At the r2SCAN level, an O atom (bonded to 1 In, 1 Ga and 2 Zn; 2.63 Å from the defect) at an O vacancy holding one H (charge -1; as H on metal; the missing O was bonded to 3 In and 1 Zn; nearest metals Zn at 1.5 Å, Zn at 1.7 Å, Zn at 1.8 Å, Zn at 2.4 Å and Zn at 3.2 Å) in amorphous InGaZnO4 (remark: not checked against measurements; a learned potential made the glass; metals trap two of the electrons, and in HSE06 such forms are almost never as stable as charge +1; includes a lasting rearrangement of the glass; without the cell's charged background, about 0.2 eV higher per unit of positive charge; with the core hole its sign may differ) shows an initial-state oxygen 1s core-electron binding energy minus its mean value in the film without defects of 0.37 eV and an O 1s binding energy shift in the initial-state approximation, relative to the same atom without the defect of 0.16 eV. According to G₀W₀@r2SCAN + r2SCAN relaxation energies, the point defect Fᵢ in LiNbO3-type lithium tantalate (remark: a lower state may be missing; the host's gap is unsure; the carriers probably lie mostly on the host's atoms; the guest may have taken a host atom's site; not converged with the cell's size; not checked against measurements) has a charge-state transition level (2+/3+) referenced to the VBM of 1.67 eV and a charge-state transition level (+/2+) referenced to the VBM of 1.30 eV. At the ωB97M-V with measured sublimation enthalpies level, the reaction Rh(acac)3(g) + 24 H2O(g) → Rh(s) + 15 CO2(g) + 69/2 H2(g) (acac: acetylacetonate) (remark: this method missed its lab check) shows a ΔrH(298 K) of 10.97 eV. At the HSE06 level, Au on Si's site in beta-Si3N4 (P63/m) (in its lowest form at each charge) (remark: the spin is unsure; not checked against measurements) shows a charge-state transition level (2−/−) referenced to the VBM of 2.41 eV, a d(ET − EV)/dp, -1/-2 level of 26 meV/GPa and a ∂(E_CBM − ε(-1/-2))/∂P of -12 meV/GPa. According to ωB97X-D3(BJ), the gas-phase oxidative addition Ru(chd)(CO)2 + CH4 → RuH(CH3)(chd)(CO)2 (chd: 1,3-cyclohexadiene) (remark: a species has a lower, rearranged form) has a C–H distance in the product (broken bond) of 2.26 angstrom, a Mayer's bond order for the ruptured carbon-hydrogen bond in the reaction product of 0.07, an interatomic distance R(Ru-C) of the newly created bond in the product of 2.16 angstrom, a Mayer bond order between the newly bonded Ru and C atoms in the product of 0.91, an interatomic distance R(Ru-H) of the newly created bond in the product of 1.61 angstrom and a Mayer bond order between the newly bonded Ru and H atoms in the product of 0.74. At the r2SCAN ΔSCF on HSE06 geometries level, a Si atom (bonded to 4 O at 1.61 to 1.65 Å; 6.7 Å into the amorphous SiO2 from the interface) in a stack of ZrO₂ (monoclinic, (001) orientation) on SiO₂ (amorphous) (remark: atoms' shifts narrowly missed their lab check; one small model of the interface; the frozen core made Si's shifts 12% too large in test molecules) shows a Si 2p binding energy shift relative to the average inside the amorphous SiO₂ of 0.07 eV. At the ωB97M-V//ωB97X-D3(BJ) level, the ionizing electron–C₂H₅Cl collision producing CH₂Cl + CH₃⁺ + 2e in the gas phase (parent molecule: chloroethane) shows a thermochemical threshold at 0 K of 13.52 eV. At the scalar-relativistic CCSD(T) level, a two-atom system of uncharged B and Rh in free space (lowest potential curve found, separated-atom asymptote set to zero) (remark: not checked against measurements) shows an interatomic potential energy U(r) at r = 0.125 Å of 10304.1 eV, an interatomic potential energy U(r) at r = 0.15 Å of 7460.9 eV, an interatomic potential energy U(r) at r = 0.2 Å of 4400.5 eV, an interatomic potential energy U(r) at r = 0.25 Å of 2822.9 eV, an interatomic potential energy U(r) at r = 0.3 Å of 1861.8 eV and an interatomic potential energy U(r) at r = 0.35 Å of 1263.8 eV. According to HSE06 on r2SCAN+rVV10 geometries, (Zn, Hf)-codoped w-AlN with Zn on 12.5% and Hf on 12.5% of cation sites (zero pressure, single Al₃₆Zn₆Hf₆N₄₈ SQS realization, uniform (no nucleation or domain walls) switching through the layered hexagonal structure) (remark: not checked against measurements) has a polarization reversal barrier of 163.5 meV per formula unit. According to ωB97M-V//ωB97X-D3(BJ), the appearance of F⁺ from gaseous WH₂F₃ under electron impact (co-products: WH₂F₂ + 2 e⁻) (remark: not checked against measurements; a ground state's spin is unsure) has a thermochemical threshold at 0 K of 22.13 eV. According to r2SCAN, brittle cleavage on a (0001) plane containing an interstitial oxygen layer in ruthenium metal (No. 194) (Γ_O = 3.95 nm⁻² (1 per 4 primitive 2D cells), cell charge q = 0, cut between atomic planes spaced by 2.13 Å, post-cleavage state with O on the geometry-optimized surface) has a Bader charge on O of -0.92 e, a closest O-Ru contact of 2.002 angstrom and a vertical position of O with respect to the outermost host atom (positive outward) of 1.12 angstrom. At the r2SCAN level, Cl_i in a-In-Ga-Zn-O (In:Ga:Zn = 2:3:1) (site with chloride when q = -1, Cl–In and Cl–Ga bond lengths 2.54 and 2.56 Å respectively, n-type limit with EF at the CBM, vs. 1/2 Cl₂) (remark: a learned potential made the glass; not checked against measurements; one site in one model) shows a formation energy of the defect in the -1 charge state of -0.93 eV.